PET-OMAD-S (machine-learned potential) run on InB3N2P2 in Cm (remark: doubtful: it includes the strain energy of another functional's geometry) finished: formation energy = -0.14 eV/atom
PET-OMat-S+D3(BJ) (machine-learned potential) run on InBPSb in R3m finished: formation energy = 0.12 eV/atom
r2SCAN+rVV10 run on CuCo2 in I4/mmm (remark: doubtful: it includes the strain energy of another functional's geometry) finished: formation energy = 0.12 eV/atom
DFT (PBEsol) run on ordered In0.5Ga0.5N in P-6m2 finished: formation energy = -0.01 eV/atom
DFT (PBE) run on Hf5CN4 in I4/m finished: formation energy = -1.62 eV/atom
DFT (PBEsol) run on CsNaGeCl6 in F-43m finished: formation energy = -1.34 eV/atom
PBE+U run on FeMn2Rb2O4 in C2/c finished: formation energy = -1.68 eV/atom
PET-OMat-S (machine-learned potential) run on Co9PtFeMn in P3m1 finished: formation energy = 0.02 eV/atom
AM05 run on Pd3La7 in P6_3mc (remark: doubtful: it includes the strain energy of another functional's geometry) finished: formation energy = -0.45 eV/atom
DFT (LDA) run on Cd4S2TeSe in P1 (remark: doubtful: it includes the strain energy of another functional's geometry) finished: formation energy = -0.52 eV/atom
DFT (PBEsol) run on Al4NiCoRu2 in R-3m (remark: doubtful: it includes the strain energy of another functional's geometry) finished: formation energy = -0.66 eV/atom
DFT (r2SCAN) run on IrNbSi in Pnma (remark: doubtful: it includes the strain energy of another functional's geometry) finished: formation energy = -0.92 eV/atom
PET-MAD-S 1.6 (machine-learned potential) run on ordered WSe1.5Te0.5 in P3m1, P3m1-type order, 15% pairs of dissimilar atoms (remark: doubtful: it includes the strain energy of another functional's geometry) finished: formation energy = -0.45 eV/atom
DFT (LDA) run on CdGeSe2 in P-6m2 (remark: doubtful: it includes the strain energy of another functional's geometry) finished: formation energy = -0.05 eV/atom
RPBE run on Ga2PSb in P3m1 finished: formation energy = -0.22 eV/atom
DFT (PBEsol) run on HfW3Se6Te2 in P-6m2 (remark: doubtful: it includes the strain energy of another functional's geometry) finished: formation energy = -0.56 eV/atom